Task: estimate the r²SCAN+U+V (U and V by linear response) result for spinel zinc thiochromite (element: Cr).
Answer: maximum atomic moment m_max within r²SCAN+U+V 3.03 μB

Q: What does r²SCAN+U+V (U and V by linear response) give for K2Ni2CoF9 (space group P3m1, trigonal) (element: Co)?
A: The maximum atomic moment m_max within r²SCAN+U+V is 3.15 μB.

Task: estimate the r²SCAN+U+V (U and V by linear response) result for K2NiPdF6 (space group P4/mbm) (element: Pd).
Answer: maximum atomic moment m_max within r²SCAN+U+V 1.76 μB

Task: estimate the r²SCAN+U+V (U and V by linear response) result for Li2Mn3O2F4 (space group P-4m2, tetragonal) (element: Mn).
Answer: maximum atomic moment m_max within r²SCAN+U+V 4.10 μB

Task: estimate the r²SCAN+U+V (U and V by linear response) result for LiCoFeF6 (space group P321, trigonal) (element: Co).
Answer: maximum atomic moment m_max within r²SCAN+U+V 4.09 μB

Task: estimate the r²SCAN+U+V (U and V by linear response) result for RbVCl3 (space group P63/mmc) (element: V).
Answer: maximum atomic moment m_max within r²SCAN+U+V 2.52 μB

Q: What does r²SCAN+U+V (U and V by linear response) give for AgPdF3 (space group Imma, orthorhombic) (element: Pd)?
A: The maximum atomic moment m_max within r²SCAN+U+V is 1.45 μB.

Task: estimate the r²SCAN+U+V (U and V by linear response) result for Co3F8 (space group C2/m, monoclinic) (element: Co).
Answer: maximum atomic moment m_max within r²SCAN+U+V 3.13 μB

Task: estimate the r²SCAN+U+V (U and V by linear response) result for dichromium pentafluoride (Cr2F5) (space group P-1, triclinic) (element: Cr).
Answer: maximum atomic moment m_max within r²SCAN+U+V 3.04 μB

Task: estimate the r²SCAN+U+V (U and V by linear response) result for CsFeF4 (space group P4/mmm, tetragonal) (element: Fe).
Answer: maximum atomic moment m_max within r²SCAN+U+V 4.02 μB

Task: estimate the r²SCAN+U+V (U and V by linear response) result for sodium trifluoromanganate (NaMnF3) (space group R3m, rhombohedral) (element: Mn).
Answer: maximum atomic moment m_max within r²SCAN+U+V 4.09 μB

Task: estimate the r²SCAN+U+V (U and V by linear response) result for Rb2TcF6 (space group P-3m1) (element: Tc).
Answer: maximum atomic moment m_max within r²SCAN+U+V 1.72 μB

Q: What does r²SCAN+U+V (U and V by linear response) give for V2F5 (space group P-1, triclinic) (element: V)?
A: The maximum atomic moment m_max within r²SCAN+U+V is 2.24 μB.

Q: What does r²SCAN+U+V (U and V by linear response) give for InVF3 (space group Pm-3m, cubic) (element: V)?
A: The maximum atomic moment m_max within r²SCAN+U+V is 2.32 μB.

Task: estimate the r²SCAN+U+V (U and V by linear response) result for chromic fluoride (CrF3) (space group R-3c, rhombohedral) (element: Cr).
Answer: maximum atomic moment m_max within r²SCAN+U+V 2.43 μB

Q: What does r²SCAN+U+V (U and V by linear response) give for CrVCl4 (space group C2/c, monoclinic) (element: Cr)?
A: The maximum atomic moment m_max within r²SCAN+U+V is 3.49 μB.